Simulation summary

r2SCAN+rVV10 gives TaMoReS6 (P1) a magnetic moment of 0.00 μB per atom.
r2SCAN+rVV10 predicts that Sr$_{2}$AuP (R$\bar{3}$m) has a magnetic moment of 0.00 μB per atom.
r2SCAN meta-GGA predicts that Li$_{2}$Pd$_{3}$Cu$_{3}$ (Pmmm) has a magnetic moment of 0.00 μB per atom.
r2SCAN meta-GGA gives Ce$_{3}$Co$_{2}$Si$_{4}$ (C2/m) a magnetic moment of 0.05 μB per atom.
r2SCAN meta-GGA predicts that YSc$_{15}$Ge$_{16}$O$_{56}$ (R$\bar{3}$m) has a magnetic moment of 0.00 μB per atom.
r2SCAN meta-GGA predicts that Rh5Pt4 (I4/mmm) has a magnetic moment of 0.00 μB per atom.
r2SCAN+rVV10 predicts that Cs2YbCl4 (I4/mmm) has a magnetic moment of 0.00 μB per atom.
HSE06 hybrid DFT gives La2CSe (R-3m) a magnetic moment of 0.00 μB per atom.
HSEsol gives Ruddlesden-Popper Ca$_{3}$Ti$_{2}$O$_{7}$ a magnetic moment of 0.00 μB per atom.
r2SCAN+rVV10 gives Ce$_{4}$SnSb$_{2}$ (I$\bar{4}$2d) a magnetic moment of 0.86 μB per atom.
r2SCAN meta-GGA predicts that Ra$_{2}$Ba$_{3}$Ta$_{4}$O$_{15}$ (P$\bar{3}$m1) has a magnetic moment of 0.00 μB per atom.
r2SCAN meta-GGA predicts that Dy$_{3}$WO$_{6}$(BO$_{3}$) (P6$_{3}$) (remark: 4f moments left out) has a magnetic moment of 0.00 μB per atom.